Calculated properties

Zn4Sn2SeS3Cl8 (space group No. 13) | r2SCAN+rVV10 | magnetic moment: 0.0 μB per atom
ordered Zr0.75Ti0.25O2 (space group No. 4) | r2SCAN+rVV10 | magnetic moment: 0.0 μB per atom
ScMgGaAl5 (space group No. 123) | DFT-PBEsol | magnetic moment: 0.0 μB per atom
InSiAsO6 (space group No. 149) | DFT-HSE06 | magnetic moment: 0.0 μB per atom
KTaWO6 (space group No. 143) | r2SCANh | magnetic moment: 0.0 μB per atom
Sr2SbI (space group No. 166) | r2SCAN+rVV10 | magnetic moment: 0.0 μB per atom
Sr6PbFe4O10Br4Cl2 (space group No. 115) | r2SCAN+U | magnetic moment: 0.0 μB per atom
Eu2Ta4WMoS12 (space group No. 38) | DFT-r2SCAN (remark: the magnetic order is undecided) | magnetic moment: 0.7 μB per atom
HfNbWO6(AsO4) (space group No. 3) | r2SCAN+rVV10 | magnetic moment: 0.0 μB per atom
ZrW2N4 (space group No. 162) | DFT-r2SCAN | magnetic moment: 0.0 μB per atom
WGeSi (space group P4/nmm) | DFT-PBEsol | magnetic moment: 0.0 μB per atom
FeSbO3 (space group No. 62) | r2SCAN+U | magnetic moment: 0.0 μB per atom
Tl2SeO3 (space group P-3m1) | r2SCAN+rVV10 | magnetic moment: 0.0 μB per atom
CaSb2Te4 (space group No. 166) | r2SCAN+rVV10 | magnetic moment: 0.0 μB per atom
imiterite (Ag2HgS2) (space group P21/c) | DFT-r2SCAN | magnetic moment: 0.0 μB per atom
Sc7MoN8 (space group No. 123) | DFT-PBEsol | magnetic moment: 0.0 μB per atom
CdSb2 (space group No. 98) | r2SCAN+rVV10 | magnetic moment: 0.0 μB per atom
Sn (space group No. 217) | DFT-HSE06 | magnetic moment: 0.0 μB per atom
Ta2Se (space group P4/mmm) | DFT-r2SCAN | magnetic moment: 0.0 μB per atom
Li2Ba3Zr(PO4)4 (space group No. 147) | DFT-r2SCAN | magnetic moment: 0.0 μB per atom
Li3MgGeP3 (space group No. 20) | DFT-r2SCAN | magnetic moment: 0.0 μB per atom
V6CoGa (space group No. 210) | DFT-r2SCAN (remark: the magnetic order is undecided) | magnetic moment: 0.0 μB per atom
GaAl2N3 (space group No. 119) | DFT-HSE06 | magnetic moment: 0.0 μB per atom
Ti2Nb2Zn (space group No. 139) | DFT-r2SCAN | magnetic moment: 0.0 μB per atom
NiS (space group P213) | DFT-PBEsol | magnetic moment: 0.0 μB per atom
NaInP2 (space group No. 113) | r2SCAN+rVV10 | magnetic moment: 0.0 μB per atom
Cd3Ga2Si2P4S4 (space group No. 81) | DFT-r2SCAN | magnetic moment: 0.0 μB per atom
HgCd2 (space group No. 139) | r2SCAN+rVV10 | magnetic moment: 0.0 μB per atom
Mn7Ni4Al5 (space group No. 215) | DFT-r2SCAN | magnetic moment: 0.2 μB per atom
KPd2Se3 (space group No. 164) | r2SCAN+rVV10 | magnetic moment: 0.0 μB per atom
LiRu2Os3B9 (space group No. 189) | DFT-r2SCAN | magnetic moment: 0.0 μB per atom
PtSn2S6 (space group P-31m) | HSE06+D3 | magnetic moment: 0.0 μB per atom